Within r²SCAN+rVV10, monoclinic BiSi2O4 (C2) is found to have a ρ_calc of 4.78 g/cm3, an E_hull (compound itself excluded from the hull) of 47 meV atom⁻¹, a cohesive energy of the solid of 5.94 eV atom⁻¹ and an electronic DOS g(E_F) of 0.05 per eV per atom.
orthorhombic Ge2S4F (C2221) was studied in r²SCAN+rVV10, where its formation energy from the elements equals -0.74 eV atom⁻¹.
Within HSE06, zinc silicate-III (Pnma) is found to have a calculated minimum direct band gap of 4.71 eV. As measured, Zn2SiO4 (willemite, R-3) has a band gap of 5.4 eV.
ZnAl2Se4 (I-4) was studied in r2SCAN, where its r2SCAN-calculated ε_inf equals 5.64.
FeCo2B (Cmcm) was studied in r2SCAN, where its largest site-resolved magnetic moment equals 2.85 μ_B, its spontaneous magnetization equals 1.73 T, its absolute spin polarisation at the Fermi level equals 56 % and its E(lowest non-FM order) − E(FM) equals 76 meV per magnetic atom.
cubic Mn3Pd4Te4 (P-43m) was studied in r2SCAN, where its average volume per atom equals 22.0 Å3/atom.
Within PBEsol+DMFT at 600 K with a fixed double counting, tetragonal Sc2Co2Pd2CdIn (P4mm) (double counting: fixed, bands: pbesol, kelvin: 600) is found to have a minimum of the magnetic-ion character at the VBM and at the CBM (DMFT, 0 if gapless or if the gap is set by a wide band) of 0.00 %.
Ni2Pd3Cu2Au (P4mm) was studied in r2SCAN, where its formation energy from the elements equals -0.04 eV atom⁻¹.
Ba2GaSe3 (P21/m) was studied in r2SCAN, where its magnetization M equals 0.00 Bohr magnetons per atom.
Within r²SCAN+rVV10, monoclinic AgInO(AsO4) (P21/c) is found to have a largest site-resolved magnetic moment of 0.38 μ_B, a spontaneous magnetization of 0.00 T and an E(lowest non-FM order) − E(FM) of -51 meV per magnetic atom.
Mn3Se2S (Pmmn) was studied in r²SCAN+rVV10, where its formation energy from the elements equals -0.98 eV atom⁻¹.
Within r2SCAN, triclinic In2MoO3 (P-1) is found to have a formation energy from the elements of -1.51 eV atom⁻¹.
Within HSE06+D3, TlInSe2 (I4/mcm) is found to have a calculated minimum direct band gap of 0.93 eV, a calculated band gap with SOC of 0.72 eV, a ρ_calc of 7.46 g/cm3 and an E_hull (compound itself excluded from the hull) of -48 meV atom⁻¹. Experimentally, it has a smallest direct gap of 1.36 eV (TlSe type, single crystal, forbidden direct transition, extrapolated to zero pressure, optical absorption), a band gap of 1.1 eV and a density of 7.18 g/cm³ (tetragonal, single crystal, 293 K).
Within r²SCAN+rVV10, Cr4Se3S3 (Cmc21) is found to have a bulk modulus of 68 GPa.
monoclinic SbAsSe4 (Cm) was studied in r²SCAN+rVV10, where its average volume per atom equals 27.5 Å3/atom.
PtAu2ZrO5 (Pmn21) was studied in r2SCAN, where its average volume per atom equals 14.0 Å3/atom.
Within r2SCAN, monoclinic Fe2GaCrO6 (Cm) is found to have a formation energy from the elements of -1.94 eV atom⁻¹.
tetragonal LiCr2AlSi2 (P4mm) was studied in r2SCAN, where its bulk modulus equals 79 GPa.
monoclinic ordered Ba0.5Ca0.5S (C2/m) was studied in r2SCAN, where its formation energy from the elements equals -2.37 eV atom⁻¹.
the (1-11) triclinic Cs8CrO5(N3)3F surface (P1) (spin-restricted) was studied in r²SCAN+rVV10 (remark: may be polar), where its surface energy γ equals 0.30 J/m2.
CuInSn2SiN4 (P21/c) was studied in r²SCAN+rVV10, where its ρ_calc equals 6.17 g/cm3 and its cohesive energy of the solid equals 4.45 eV atom⁻¹.
monoclinic La2NiSnS6 (P21/c) was studied in r²SCAN+rVV10, where its ρ_calc equals 5.23 g/cm3, its E_hull (compound itself excluded from the hull) equals 45 meV atom⁻¹ and its cohesive energy of the solid equals 5.04 eV atom⁻¹.
Within r2SCAN, CsCl-type YCu is found to have an average volume per atom of 20.8 Å3/atom.
Within r2SCAN, BaB5O4 (Pmn21) is found to have a shear modulus G of 103 GPa and a Young modulus of 251 GPa.
Within r²SCAN+rVV10, LaYTe4 (P4mm) (no spin) is found to have a ρ_calc of 6.72 g/cm3, a cohesive energy of the solid of 4.59 eV atom⁻¹ and an electronic DOS g(E_F) of 0.167 per eV per atom.
Within r2SCAN, trigonal LiTl3Lu2Cd3Zn3Mn2S13 (P3m1) is found to have a largest site-resolved magnetic moment of 4.17 μ_B, a spontaneous magnetization of 0.00 T and an E(lowest non-FM order) − E(FM) of -98 meV per magnetic atom.
orthorhombic Ti4MoNi3 (Cmmm) was studied in r2SCAN, where its largest site-resolved magnetic moment equals 0.46 μ_B, its spontaneous magnetization equals 0.00 T, its absolute spin polarisation at the Fermi level equals 0.00 % and its E(lowest non-FM order) − E(FM) equals -11 meV per magnetic atom.
triclinic CoMnO2(BO3) (P-1) was studied in r²SCAN+U, where its magnetization M equals 0.00 Bohr magnetons per atom.
monoclinic Ca3TiO5 (P21/c) (spin-restricted) was studied in r2SCAN, where its ρ_calc equals 3.56 g/cm3 and its cohesive energy of the solid equals 6.09 eV atom⁻¹.
cubic Cd4P2I3 (Pa-3) was studied in HSE06, where its calculated bandgap equals 2.57 eV.
Within r2SCAN, orthorhombic Sr3ScInSb4 (Pnnm) is found to have a formation energy from the elements of -1.05 eV atom⁻¹.
rhombohedral V9Cr3Cu3Ga4SiC4 (R3) (spin-restricted) was studied in r2SCAN, where its bulk modulus equals 221 GPa.